When KGaGeO4 [#5] is calculated with GGA-PBEsol, the ΔE relative to the I-4 ordered structure (100% unlike pairs) is 25.36 meV per atom.